First-principles data

- baddeleyite (zirconia), substitutional La impurity at the Zr site adjacent to a substitutional C impurity at the O site, net charge +3, at the O lattice position having 3 Zr atoms 2.05 to 2.16 Å away: r2SCAN meta-GGA (remark: such values missed their lab check) initial-state O 1s binding-energy shift from the perfect crystal (one atom 3.3 Å from the defect's centre, the lower in value of 2 sorts there) 0.31 eV, initial-state O 1s binding-energy shift from the perfect crystal (one atom 3.3 Å from the defect's centre, the higher in value of 2 sorts there) 0.62 eV, initial-state O 1s binding-energy shift from the perfect crystal (one atom 3.5 Å from the defect's centre) 0.48 eV, initial-state O 1s binding-energy shift from the perfect crystal (one atom 3.6 Å from the defect's centre) 0.41 eV, initial-state O 1s binding-energy shift from the perfect crystal (one atom 3.7 Å from the defect's centre) 0.32 eV, initial-state O 1s binding-energy shift from the perfect crystal (one atom 4.3 Å from the defect's centre) 0.64 eV
- monoclinic hafnium oxide (#14), substitutional Sr impurity at the Hf site adjacent to a substitutional F impurity at the O site, net charge -1, at the O lattice position having 3 Hf atoms 2.04 to 2.14 Å away: r2SCAN meta-GGA (remark: such values missed their lab check) initial-state O 1s binding-energy shift from the perfect crystal (one atom 2.3 Å from the defect's centre) -0.48 eV, initial-state O 1s binding-energy shift from the perfect crystal (one atom 2.4 Å from the defect's centre) -0.77 eV, initial-state O 1s binding-energy shift from the perfect crystal (one atom 2.5 Å from the defect's centre) -0.68 eV, initial-state O 1s binding-energy shift from the perfect crystal (one atom 2.8 Å from the defect's centre) -0.69 eV, initial-state O 1s binding-energy shift from the perfect crystal (one atom 3.0 Å from the defect's centre) -0.61 eV, initial-state O 1s binding-energy shift from the perfect crystal (one atom 3.1 Å from the defect's centre) -0.06 eV